Simulation summary

With rev-vdW-DF2//r2SCAN+rVV10, we obtain for the reaction O-Hf(NMe2)3* + H2O → O-Hf(NMe2)2(OH)* + HNMe2 (co-reactant's ligand exchange; following O-H* + Hf(NMe2)4 → O-Hf(NMe2)3* + HNMe2; the grafted Hf is bonded to two O of the surface) on hydroxylated monoclinic HfO2(-111) with 2.3×10¹⁴ cm⁻² terminal and 2.3×10¹⁴ cm⁻² bridging OH groups (A = 1.31 nm² per surface cell) (remark: r2SCAN+rVV10 missed its lab check on barriers; the barrier may be largely the molecule's release from another site) a ΔE‡ (from the adsorbed state) of 1.36 eV, an ETS relative to separated reactants of 0.18 eV and a reverse activation energy from the adsorbed products of 1.04 eV.
Calculations on the etch step (*O)SiF3 + HF(g) + HF(g) → *OH + HF(g) + SiF4(g) (HF breaking the last Si-O back bond, with a second HF as the proton's relay; once the site has reacted with 1 HF) on a-SiO2 with 4.1 F atoms/nm² (scission of the 1.61 Å bond at the Si with starting bonds Si-F 1.56, 1.57, 1.57 Å and Si-O 1.61 Å, in-plane cell area 1.45 nm²) with r2SCAN+rVV10 (remark: this method missed its lab check on barriers; one patch of a glass that a learned potential made; one site of one small amorphous model; the surface is metastable, as it has a lower form) yield a barrier height ΔE‡ above the adsorbed pre-reaction complex of 0.77 eV, a TS energy relative to isolated reactants of -0.08 eV, a reverse activation energy relative to the adsorbed products of 0.92 eV and a ΔE_overall (maximum of later-state minus earlier-state energy, incl. desorption) of 0.80 eV.
With DFT (PBEsol), we obtain for wurtzite AlN with 8.33% Sr and 8.33% Sn on the cation sublattice (cell and ions relaxed to zero stress, single Al40Sr4Sn4N48 SQS cell) (remark: the same calculation in r2SCAN+rVV10 missed its lab check) a basal-plane high-frequency permittivity ε∞,11, 3 ∥ c of 5.11 and an ε∞,∥ of 5.33.
With rev-vdW-DF2, we obtain for the N adatom on Ru(0001) at an initial EtCp coverage of 1.9 nm⁻² (in-plane cell area 1.59 nm²) a Bader net charge Q_ads of -0.90 e, a work-function difference between the surface with and without the adsorbate of 0.07 eV and a maximum harmonic vibrational wavenumber of the adsorbate of 539 1/cm.
Calculations on vacancy-compensated Y-doped Pca2₁ ZrO2, Y on 6.25% of cation sites and vacancies on 1.56% of O sites ((001)-oriented film, ε = +1% (biaxial), one Zr30Y2O63 special quasirandom structure, monodomain, x1 along the long cell axis, x3 along P referenced to fluorite) with DFT-LDA (remark: not checked against measurements) yield a piezoelectric tensor component e33 of -1.87 C/m², a piezoelectric tensor component e31 of -1.20 C/m², a piezoelectric tensor component e32 of -1.62 C/m², a piezoelectric tensor component e15 of -0.21 C/m² and a piezoelectric tensor component e24 of 0.69 C/m².
With DD-PBE0 on HSE06 geometries, we obtain for Tc on Ga's site in InGaZnO4 in P2/m (Ga and Zn ordered in rows, charge +3, spin 1/2, about Cs symmetry, nucleus: Tc with 5 O at 1.76 to 2.11 Å, part of the defect and with the most spin) a local spin population from Voronoi analysis of 0.703 electrons.
Calculations on an In atom (neighbours O at 2.04, 2.05, 2.10, 2.21 and 2.30 Å; nearest metal In at 3.06 Å; 2.0 Å from the defect) at an O vacancy (charge +2; the missing O was bonded to 4 In; nearest metals In at 2.0 Å, In at 2.3 Å, In at 2.4 Å, In at 2.4 Å and Ga at 3.3 Å) in amorphous indium gallium zinc oxide with an atomic ratio of In:Ga:Zn = 3:1:2 with DFT (r2SCAN) (remark: not checked against measurements; a learned potential made the glass; includes a lasting rearrangement of the glass; without the cell's charged background, about 0.2 eV higher per unit of positive charge; with the core hole its sign may differ) yield an In 1s XPS binding energy shift (initial-state approximation) referenced to the mean of all In sites in the defect-free film of 0.40 eV and a change in the atom's initial-state In 1s binding energy on introducing the defect of 0.61 eV.
With BEEF-vdW on rescaled rev-vdW-DF2 geometries, we obtain for In in place of one Pt atom 1.0 Å below the Si-terminated PtSi(011) surface (axes b < a < c, In relaxes off the site) (remark: the same calculation in rev-vdW-DF2 missed its lab check on pure metals) an energy change on replacing one platinum atom with indium drawn from gaseous InH3 less 3/2 H2, the removed atom going to solid platinum of -0.84 eV.
Calculations on the pristine monoclinic ZrO2(-111) slab after adding 10.5 HF per nm² as adsorbate (surface area of 1.33 nm² per cell) with r2SCAN+rVV10 (remark: a rebuilt layer, which a real surface needn't reach) yield an average Bader charge, before surface modification, on surface O atoms that receive 1 added H of -1.29 e, an average Bader charge on surface O atoms with 1 added H, after surface modification of -1.30 e, an average backbond length to Zr before the modification for surface O bound to 1 of the added H (intact backbonds only) of 2.087 Å and an average length of the unbroken O–Zr back bonds after surface modification, for surface O atoms with 1 added H attached of 2.133 Å.
Calculations on an O atom (bonded to 1 Ga and 2 Zn; 3.87 Å from the defect) at interstitial H (charge +1; as a hydroxyl; nearest metals Zn at 2.3 Å, In at 2.6 Å, In at 2.7 Å, In at 2.7 Å and Zn at 3.0 Å) in amorphous indium gallium zinc oxide with an atomic ratio of In:Ga:Zn = 5:1:3 with DFT (r2SCAN) (remark: such values missed their lab check; a learned potential made the glass) yield a NQCC C_Q for ¹⁷O of 4.56 MHz and a ηQ of 0.66.
With rev-vdW-DF2 with HSE06 band edges, we obtain for a cobalt interstitial (Co_i) in cassiterite (SnO2) (Δμi = 0 for all elements, relative to the elemental phases) (remark: a lower state may be missing; an unsure finite-size correction; not checked against measurements) an E_form (EF at midgap) of -0.33 eV and a thermodynamically stable charge state at EF = E_VBM + Eg/2 of 3 e.
With RPBE + harmonic transition-state theory on rescaled rev-vdW-DF2 geometries and vibrations, we obtain for inward N diffusion at Rh(111) (θ_N = 5.3 nm⁻² (3 atoms/cell), least-bound adatom, IS: lowest on-surface minimum, FS: lowest subsurface minimum at depth ≤ 2.15 Å, rest of the adlayer still adsorbed) (remark: not checked against measurements) a base-10 logarithm of the rate constant in s⁻¹ at 200 °C of -7.5, a base-10 logarithm of the rate constant in s⁻¹ at 300 °C of -3.9 and a base-10 logarithm of the rate constant in s⁻¹ at 400 °C of -1.4.
With DFT (r2SCAN), we obtain for amorphous indium gallium zinc oxide (In:Ga:Zn = 2:1:2 in atomic ratio) with interstitial hydrogen (161-atom cell, configuration 5) (remark: a learned potential made the glass; the activation energy is too high, to judge by measurements) a minimax barrier for long-range diffusion starting at the lowest-energy site, charge state +1 of 1.50 eV.
With LAK on r2SCAN geometries, we obtain for an O atom (bonded to 3 In and 1 Ga at 1.89 to 2.23 Å) in amorphous In-Ga-Zn oxide (In:Ga:Zn = 4:1:1) (defect-free, quenched sample 3) (remark: such values missed their lab check; a learned potential made the glass) a NQCC C_Q for ¹⁷O of -1.89 MHz.
With DFT (PBEsol), we obtain for the Si adatom on the Si-terminated (211) surface of CuAl2-type Ta2Si (surface reconstructed within the as-cleaved cell, lowest-energy structure found) (remark: the same calculation in r2SCAN missed its lab check on pure metals' adatoms; this form of the face wouldn't be stable in equilibrium) a migration barrier parallel to [-111] of 0.98 eV.
Calculations on the reaction Ru(EtCp)2 → C14H17Ru* + H* (by C-H scission; Ru(EtCp)2 = bis(ethylcyclopentadienyl)ruthenium) at a full inhibitor layer of ethanol (bound by EtOH → C2H5O* + ½ H2; 5.9 per nm²) on bare (110) face of molybdenum (A = 1.54 nm² per cell) with r2SCAN+rVV10 (remark: an unconfirmed saddle) yield a transition-state C–H distance (reacting atoms) of 1.56 Å, a transition-state H–Mo distance (reacting atoms) of 1.82 Å and a transition-state C–Mo distance (reacting atoms) of 2.36 Å.
With DFT (r2SCAN), we obtain for Ba-doped m-HfO2 (P21/c), 3.12 cat% Ba, with 1.56% compensating O vacancies (epitaxially strained to the (111) plane of the polar phase at 0% biaxial strain, in its own lowest-energy orientation, single Hf31BaO63 SQS) (remark: not checked against measurements; the monoclinic phase is strongly distorted) a shortest edge length of the pseudo-cubic unit cell of 5.083 Å, a length of the middle pseudocubic axis of 5.173 Å and a longest edge of the pseudocubic cell of 5.436 Å.
With HSE06 on r2SCAN geometries, we obtain for rhombohedral Al2O3 in R-3c (corundum crystal structure, triaxial tension with σ1 = σ2 = σ3) (remark: not checked against measurements; in r2SCAN an instability sets in before the peak) a theoretical strength in hydrostatic tension estimated at the r2SCAN peak-stress strain of 42.6 GPa.
With ωB97M-V//r2SCAN+rVV10, we obtain for the reaction [C5H7O2]* + Ru(EtCp)(NC4H4) → EtCp* + [C5H7O2]Ru(NC4H4) (Ru(EtCp)(NC4H4) = (ethylcyclopentadienyl)(pyrrolyl)ruthenium) at a full inhibitor layer of acetylacetone (enol) (bound by Hacac + NH2* → C5H7O2* + NH3; 3.4 per nm²) on amorphous Si3N4 with 4.3 NH2 and 4.3 NH per nm² (1.16 nm² cell) (remark: not checked against measurements; from a constrained structure, not a true saddle; its edge-sharing tetrahedra may be unusually reactive; one patch of a glass that a learned potential made; the slab has a lower form) an ETS relative to the separated reactants of 6.98 eV and a barrier height measured from the adsorbed state of 7.81 eV.
With B3LYP-D4/C-PCM, we obtain for the fourth intermediate in the aqueous cleavage of the Si-N bond of Si(NH2)(OH)2-NH2 (a cluster model of silicon nitride) by OH⁻ (3 further explicit waters, etchant at 1 mol/L, associative path; at this point: adduct) a length of the Si–N bond to the leaving group of 2.041 Å.
Calculations on gaseous WO(OMe) (name: methoxooxotungsten) with r2SCAN-D4//ωB97X-D3(BJ) (remark: not checked against measurements; a ground state's spin is unsure) yield an adiabatic ionization energy of 7.62 eV, an EA (adiabatic) of 1.07 eV and an E(neutral) − E(anion) at the anion's equilibrium geometry of 1.16 eV.
Calculations on CH3NC(CH3)NCH2 adsorbed on Al/Ni-terminated NiAl(110) with optB88-vdW//rev-vdW-DF2 (remark: the same calculation in rev-vdW-DF2 missed its lab check on binding energies) yield an adsorption free energy in the harmonic approximation at 200 °C and 10 Pa of -0.92 eV, an adsorption free energy in the harmonic approximation at 300 °C and 10 Pa of -0.61 eV and an adsorption free energy in the harmonic approximation at 400 °C and 10 Pa of -0.31 eV.
Calculations on a fluorine-for-arsenic substitution (F_As) in zinc blende GaAs in F-43m (charge +1, spin 1/2, about Cs symmetry, nucleus: Ga with 3 As at 2.45 to 2.48 Å, with the most spin) with DD-PBE0 on HSE06 geometries (remark: this charge is never the stable one; the isotropic part lacks core polarization) yield a ⁶⁹Ga isotropic hyperfine coupling of 1277 MHz and a dipolar hyperfine coupling T(⁶⁹Ga) (A∥ = A_iso + 2T) of 71.7 MHz.
Calculations on substitutional C at a site 4.6 Å below the Ta(110) surface (C moves off-site on relaxation) with rev-vdW-DF2 yield a signed vertical distance of C above the clean slab's top atoms of -4.62 Å, a C displacement from the ideal lattice site of 1.47 Å, a d_min(C–Ta) of 2.15 Å, a C Bader charge of -1.61 e and a maximum host-atom displacement of 0.37 Å.
With DFT (r2SCAN), we obtain for an O atom (neighbours In at 2.03 Å (which has 4 O), Zn at 2.13 Å (4 O), Zn at 2.13 Å (4 O), In at 2.44 Å (6 O); 2.6 Å from the defect) at an O vacancy holding one H (charge +1; as H on metal; the missing O was bonded to 3 In and 1 Zn; nearest metals Zn at 1.9 Å, In at 2.2 Å, In at 2.3 Å, In at 2.7 Å and Zn at 3.6 Å) in amorphous indium gallium zinc oxide with an atomic ratio of In:Ga:Zn = 1:1:2 (remark: such values missed their lab check; a learned potential made the glass; includes a lasting rearrangement of the glass) a NQCC C_Q for ¹⁷O of -3.45 MHz and a ηQ of 0.36.
Calculations on one Cl2 molecule in amorphous phosphosilicate with a 1:8 phosphorus-to-silicon atom ratio (represented by Si32P4O74) (energetically preferred site in one glass model, centered 2.92 Å from the nearest atom of the unperturbed network, closest approach Cl–O at 2.89 Å, guest at rest) with r2SCAN+rVV10 (remark: the glass is a bond-switching model) yield a largest harmonic wavenumber of the guest species with the host immobilized of 550 1/cm, a 2nd highest harmonic normal-mode frequency of the gas species with the glass network fixed of 160 1/cm, a 3rd highest harmonic normal-mode frequency of the gas species with the glass network fixed of 100 1/cm, a guest harm. vib. freq. (4th highest, glass fixed) of 90 1/cm, a guest harm. vib. freq. (5th highest, glass fixed) of 60 1/cm and a guest harm. vib. freq. (6th highest, glass fixed) of 60 1/cm.
Calculations on the reaction CH2CCH2* → CH2C* + CH2* on Si-terminated tetragonal WSi2(112) with r2SCAN+rVV10//rev-vdW-DF2 (remark: not checked against measurements; the surface itself rearranges) yield a reaction energy with each species adsorbed separately of -0.21 eV.
With PBE0-D3(BJ)//ωB97X-D3(BJ), we obtain for the gas-phase reaction Si(OCH3)3(CH2CH2CH3) + Si(NH2)4 → Si(NH2)(OCH3)2(CH2CH2CH3) + Si(NH2)3(OCH3) (second reactant: a molecular model of an amino group; surface modeled: silicon nitride) (remark: not checked against measurements; a lower saddle may exist) a H(TS) − ΣH(isolated starting reactants) at 298 K for step 1 of 2 on the singlet path of 67.1 kJ mol⁻¹.
Calculations on cleavage of hydrogen from surface-bound SiH2Cl2, with SiHCl2 and H both staying adsorbed, on Mo5Si3(110) terminated by silicon with rev-vdW-DF2 (remark: the barrier may be too low, as DFT didn't follow the whole path; it probably has a faster way to split) yield a Si-H bond length in the transition state (breaking bond) of 1.81 Å, a magnitude of the imaginary vibrational wavenumber at the saddle point, slab kept rigid of 51 1/cm, a net atomic Bader charges summed over the adsorbate in the transition state of -0.48 e and a ZPE correction to Ea,fwd of -0.02 eV.
Calculations on the Al vacancy on the Al-terminated (11-1) surface of C2/m CuAl (top atoms rearranged to the lowest-energy geometry found in the as-cut cell, unit cell with β = 125°) with r2SCAN + transition-state theory with r2SCAN vibrations (remark: this method missed its lab check on pure metals' adatoms; its lowest form is Al vacancy plus Al on Cu's site plus Cu on Al's site; another, rearranged cut of this plane is lower; this form of the face wouldn't be stable in equilibrium; the path runs obliquely to this direction) yield a log10 of the [1-10]-direction defect diffusion coefficient in cm²/s at 300 °C of -16.3, a log10 of the surface-layer thickness–diffusivity product for mass transport (δD, cm^3 s^-1), 100 °C, along [1-10], at exact stoichiometry of -37.3, a log10 of the surface-layer thickness–diffusivity product for mass transport (δD, cm^3 s^-1), 300 °C, along [1-10], at exact stoichiometry of -27.5 and a log10 of the surface-layer thickness–diffusivity product for mass transport (δD, cm^3 s^-1), 400 °C, along [1-10], at exact stoichiometry of -24.8.
Calculations on gaseous AlF2⁻ (singlet, anion of: aluminium difluoride) with ωB97X-D3(BJ) yield an Al–F distance (center to ligand) of 1.735 Å and a fluorine–aluminum–fluorine angle of 101 °.
Calculations on a Zn atom (neighbours O at 1.94, 1.97, 2.01 and 2.08 Å; nearest metal Zn at 2.86 Å; 4.21 Å from the defect) at interstitial H (charge 0; as H on metal; nearest metals Zn at 1.7 Å, Zn at 1.8 Å, Zn at 3.0 Å, Zn at 3.2 Å and Zn at 3.3 Å) in a-GaZnO (Ga:Zn = 1:5) with HSE06 on r2SCAN geometries (remark: a learned potential made the glass; the isotropic part lacks core polarization; this form is never the stable one in HSE06) yield a zinc-67 isotropic hyperfine constant of -10.4 MHz, a ⁶⁷Zn hyperfine principal value (smallest in magnitude) of -8.8 MHz, a principal value of A(⁶⁷Zn) with the second-largest magnitude of -10.8 MHz and a ⁶⁷Zn hyperfine principal value (largest in magnitude) of -11.6 MHz.